{"formula": "Na4CdAs2(11-20)", "sg": "R-3m, rhombohedral", "case": "film thickness 7.7 Å", "xc": "DFT (r2SCAN)", "calculated E_gap [eV]": 0.55}
{"formula": "Ta2W2MoN5", "sg": "P-6m2, hexagonal", "xc": "HSE03", "D(E) averaged from about 0.4 eV below to about 0.4 eV above EF [states/eV per atom]": 0.324}
{"formula": "ordered Sn0.25Si0.25Ge0.5(110)", "sg": "Imm2, orthorhombic", "case": "7.8 Å thick hydrogen-passivated film", "xc": "DFT (LDA)", "CBM depth below vacuum [eV]": 3.50}
{"formula": "Ba2MgSbO6", "sg": "Fm-3m, cubic", "case": "Mn_Sb center, substitution level 1/4", "xc": "hybrid DFT (HSE06)", "remark": "doubtful: the cells may be in different spin or electronic states, so their differences needn't come from the stated change", "substitution energy E_sub [eV]": 1.15}
{"formula": "SnPS3", "case": "Tl_Sn center in a sheet, doped with 25% thallium", "xc": "WC", "remark": "doubtful", "work function φ [eV]": 5.46}
{"formula": "CrNi4(110)", "sg": "I4/m, tetragonal", "case": "film thickness 7.8 Å", "xc": "DFT (r2SCAN)", "avg. NN distance rNN [Å]": 2.375, "vertical distance between the film's topmost and bottommost nuclei [Å]": 6.788, "shortest interatomic contact [Å]": 2.350}
{"formula": "ScBiS3(100)", "sg": "P21/m, monoclinic", "case": "film thickness 12.2 Å", "xc": "optB86b-vdW", "remark": "doubtful: it includes the strain energy of another functional's geometry", "surface energy [J m-2]": 0.62}
{"formula": "HfCo6Ga5(010)", "sg": "Cmmm, orthorhombic", "case": "film thickness 12.2 Å", "xc": "DFT (r2SCAN)", "avg. NN distance rNN [Å]": 2.473, "vertical distance between the film's topmost and bottommost nuclei [Å]": 10.48, "shortest interatomic contact [Å]": 2.407}
{"formula": "CoPtCu(100)", "sg": "I4mm, tetragonal", "case": "film thickness 6.7 Å", "xc": "hybrid DFT (HSE06)", "work function φ [eV]": 4.37}
{"formula": "TbAl2Ge2(11-20)", "sg": "P-3m1, trigonal", "case": "film thickness 4.2 Å", "xc": "DFT (PBEsol)", "work function φ [eV]": 3.95}
{"formula": "Sc4PAsSb2", "sg": "Imma", "xc": "DFT (r2SCAN)", "average volume per atom [Å³/atom]": 22.5}
{"formula": "BaPd4B(001)", "sg": "Pnma, orthorhombic", "case": "film thickness 11.9 Å", "xc": "r2SCAN+SOC", "remark": "doubtful: it includes the strain energy of another functional's geometry", "surface energy [J m-2]": 0.99}
{"formula": "LaYPdCu(110)", "sg": "F-43m, cubic", "case": "film thickness 10.0 Å", "xc": "HSEsol+SOC", "remark": "doubtful", "D(E) averaged from about 0.2 eV below to about 0.2 eV above EF [states/eV per atom]": 0.583}
{"formula": "NbFeGe", "sg": "Pnma", "case": "(010) surface, 7.6 Å film", "xc": "hybrid DFT (HSE06)", "remark": "doubtful: it includes the strain energy of another functional's geometry", "surface energy [J m-2]": 0.62}
{"formula": "Nb5Ni(100)", "sg": "Cmmm, orthorhombic", "case": "film thickness 9.1 Å", "xc": "hybrid DFT (HSE06)", "work function φ [eV]": 4.35}
{"formula": "LaBiTe(100)", "sg": "Pnma, orthorhombic", "case": "film thickness 4.0 Å", "xc": "r2SCAN+SOC", "surface energy [J m-2]": 0.83}
{"formula": "InGa4As2Sb3", "sg": "R3m", "case": "Se substituting for Sb (site 3 of 3), 1 in 9", "xc": "DFT (PBEsol)", "remark": "doubtful: it relaxed to a cell whose proportions differ from the given one's by over 8%", "substitution energy E_sub [eV]": -0.07}
{"formula": "inverse Heusler Mn2CoGe", "case": "Pb_Ge center, substitution level 1/8", "xc": "DFT (PBEsol)", "remark": "doubtful", "substitution energy E_sub [eV]": 2.71}
{"formula": "MnFe2Ni3(100)", "sg": "P4/nmm, tetragonal", "case": "film thickness 3.5 Å", "xc": "DFT (PBEsol)", "surface energy [J m-2]": 2.56}
{"formula": "LaPt2ZnSi(100)", "sg": "P4/nmm, tetragonal", "case": "film thickness 8.4 Å", "xc": "DFT (PBEsol)", "D(E) averaged from about 0.2 eV below to about 0.2 eV above EF [states/eV per atom]": 0.619}
{"formula": "Mo4S5Se2Te", "case": "sheet", "xc": "DFT (PBEsol)", "calculated largest energy gap near the Fermi level [eV]": 1.648, "calculated energy separation between the highest filled and lowest empty states [eV]": 1.648}
{"formula": "Ti4SnC2Se", "sg": "P-6m2, hexagonal", "case": "Vac_C^0 center, relative to the pure elements, supercell of 32 atoms", "xc": "MACE-MPA-0 (machine-learned potential)", "defect formation energy [eV]": 2.83}
{"formula": "Ti2NbMoSe8", "sg": "Cm, monoclinic", "case": "Vac_Se^0 center (site 6 of 8), supercell size: 24 atoms", "xc": "PBEsol+DMFT", "maximum dynamically screened moment of a d shell in the paramagnetic state [μB]": 0.332, "maximum equal-time d-shell moment [μB]": 1.848}
{"formula": "FeGe2", "sg": "I4/mcm, tetragonal", "case": "Ru_Ge center, substitution level 1/16", "xc": "DFT (r2SCAN)", "lattice parameter a [Å]": 5.950, "unit-cell edge length c [Å]": 4.876, "⟨dNN⟩ (dopant site, 15-fold coordination) [Å]": 2.868, "per-atom volume change ΔV/V0 [%]": 0.203}